First-principles data

r²SCAN gives S trapped at a vacancy of Si in Ni3Si (space group Pm-3m) (S next to 12 Ni) a ħω_min of the three S normal modes (frozen host) of 13 meV, a ħω_2 of S in the frozen host (ω<sub>1</sub> ≤ ω<sub>2</sub> ≤ ω<sub>3</sub>) of 13 meV and a highest vibrational mode energy ħω of S (host atoms fixed) of 13 meV.